First-principles data

F6 In1 Lu1 in Imma, no. 74
functional: r2SCAN
volume per atom: 22.8 Å^3/atom